a shorted capacitor of polar (Pca21) Hf0.5Zr0.5O2 (001) between Si-ended CoSi2(001) electrodes, 8 cation planes thick, ordered alloy, fluorite-type CoSi2 strained to fit the film, abrupt single-domain model, polarization counted from cubic fluorite, with 1/2 O added for each outermost cation at its top interface, at the bottom electrode by TASK on r2SCAN+rVV10 geometries (remark: the same calculation in r2SCAN+rVV10 missed its lab check; the electrode is strained by up to 5.1%; includes any change in the interface's bonding) -> change in the interfacial barrier EC − EF on ferroelectric switching (P away from minus toward the electrode) -0.26 eV
surface-hydroxylated bixbyite-structured Y2O3(111) bearing 3.1 bridge-bonded OH per nm², surface Y atom (bonded to 6 O, and to O of the adsorbate; 1.5 Å below the adsorbate-free surface's top heavy atom) beside reacted acetic acid (split into C2H3O2 (on Y) and H (on O)), at a coverage of 0.52/nm² by PBEsol ΔSCF on r2SCAN+rVV10 geometries (remark: its lab check passed, but had no case like this; other products may be lower; less sure for a transition metal in a compound) -> Y 3d5/2 binding energy shift relative to the substrate peak 0.47 eV
Ta2N (space group P-3m1, No. 164), randomly distributed substitutional Cu on Ta sites, Ta-site fraction 18%, overall site fraction 12.1/100, no phonons, direction-averaged by PBEsol + Kubo-Greenwood -> residual resistivity ρ0 195 uOhm cm, residual electrical resistivity normalized by defect concentration 16 μΩ cm per % of sites
an O vacancy near the interface of ZrO2/SiO2 on Si(001), 2.7 Å into the amorphous SiO2 from interface 3, the second interface of SiO2 with ZrO2, at a site bonded to 1 Si + 1 Zr, Fermi level at the VBM of Si, against O2 molecules by DFT (r2SCAN) (remark: one site in one model; not checked against measurements) -> defect formation energy in charge state +1 6.15 eV, defect formation energy in charge state 0 6.37 eV